Simulation summary

At the r²SCAN level, orthorhombic ZnCdO2 [C222] (remark: doubtful: two programs disagree under PBEsol) shows an average lattice thermal conductivity at 300 K of 9.411 W/m·K and an isotropic average of the lattice thermal conductivity tensor at 300 K in the absence of isotopic disorder of 9.760 W/m·K.
At the AM05 level, tetragonal CoMo [P4/mmm] shows a DOS near EF (about ±0.4 eV) of 0.809 states/eV per atom.
At the r²SCAN level, InAl3As2Sb2 [R3m] shows a directional harmonic mean hole mass ⟨1/mh*⟩⁻¹ of 0.198 m₀.
According to GGA-PBEsol, Cu2ZrTe3 [C2/m] (at 6 GPa) has a DOS near EF (about ±0.4 eV) of 0.189 states/eV per atom.
At the r²SCAN level, orthorhombic Ru2W3Ta [Cmmm] (on the lattice of TaW3Ag2) shows a mean nearest-neighbour distance of 2.730 angstrom and an average Ru-site bond length (14 nearest neighbors) of 2.957 angstrom.
At the GGA-PBEsol level, hexagonal GaRe2C [P63/mmc] shows a DOS near EF (about ±0.2 eV) of 0.803 states/eV per atom.
At the GGA-PBEsol level, orthorhombic MgYCsSe3 [Cmcm] shows a directional harmonic mean hole mass ⟨1/mh*⟩⁻¹ of 0.631 m₀, a modulus of rigidity (Hill average) of 15.29 GPa, an aggregate Young's modulus Y (VRH) of 37.89 GPa, a highest Γ-point phonon frequency of the simulation cell of 337.9 cm-1, a VRH Poisson's ratio of 0.239 and an isotropic aggregate VP of 3.191 km s⁻¹.
According to DFT-LDA, orthorhombic Mo5Nb [Cmmm] has a calculated band gap of 0.00 eV.
At the HSE06+BSE level, orthorhombic Al3Ga2N5 [Imm2] (at 15 GPa) shows a refractive index at λ = 589 nm from the Bethe–Salpeter equation of 2.265.
At the vdW-DF3-opt1 level, cubic HgMg3O4 [P-43m] shows a K0 of 113 GPa.
At the B3LYP+SOC level, hexagonal AlRbPH [P63mc] (+3% biaxial strain in the (0001) plane, other dimensions held) shows a calculated band gap of 3.42 eV.
At the bond-order (force field) level, CdZnTe2 [Pmm2] (+1% biaxial strain in the (001) plane) shows an E_strained − E_unstrained of 1.055 meV/atom and a direction-averaged in-plane stress σip (positive for tension) of 0.550 GPa.
According to vdW-DF3-opt2, rhombohedral CsIF6 [R-3] (+2% biaxial strain in the (10-10) plane) has an E_strained − E_unstrained of 1.149 meV/atom and a direction-averaged in-plane stress σip (positive for tension) of 0.649 GPa.
At the DFT-LDA level, tetragonal SnPbIn2Rb2 [P4mm] shows a cell volume per atom of 33.9 Å3/atom.
According to GGA-PBEsol, monoclinic OsRbCsO2F4 [Cm] has a transverse acoustic velocity vT in polycrystalline form of 1.388 km s⁻¹ and an elastic Debye temperature θD of 177.1 K.
According to GGA-PBEsol, Ti2Ru3AgAl2 [I-4m2] (remark: without LO-TO splitting) has a highest optical phonon frequency at Γ of 376 cm-1.
At the HSE level, HgO2 [Pa-3] (at 5 GPa) (remark: doubtful) shows a calculated band gap of 1.01 eV.
At the r²SCAN level, tetragonal Ga2GeSe [I-42d] shows a lowest optical-branch frequency at the BZ center (negative for an imaginary mode) of 69.68 cm-1.
At the HSE level, monoclinic Y4N2Br5Cl [Cm] shows a directional harmonic mean hole mass ⟨1/mh*⟩⁻¹ of 2.767 m₀ and a mixing energy relative to Y2NCl3 and Y2NBr3 in the C2/m structure of -1.519 meV/atom.
According to PET-MAD-S 1.6+D3(BJ) (machine-learned potential), rhombohedral PbHgCl6 [R-3] has a K0 of 29 GPa.
At the r2SCAN+SOC level, Ga2SbBi [P-4m2] shows a cell volume per atom of 30.5 Å3/atom.
According to GGA-PBEsol, tetragonal BiSr2LiO [P4/mmm] has a modulus of rigidity (Hill average) of 37.38 GPa, an aggregate Young's modulus Y (VRH) of 89.35 GPa, an elastic modulus C11 of 103.3 GPa, an elastic modulus C12 of 21.77 GPa, an elastic modulus C13 of 30.12 GPa and an elastic modulus C33 of 72.37 GPa.
According to SevenNet-0 (machine-learned potential), tetragonal SnAlRe [I4mm] has an elastic modulus C44 of 19.96 GPa, a VRH Poisson's ratio of 0.403, an isotropic aggregate VP of 3.629 km s⁻¹, a transverse acoustic velocity vT in polycrystalline form of 1.465 km s⁻¹ and an elastic Debye temperature θD of 193.6 K.
At the HSE level, CsRbGe2F6 [Pm] (remark: without LO-TO splitting) shows a highest optical phonon frequency at Γ of 563 cm-1.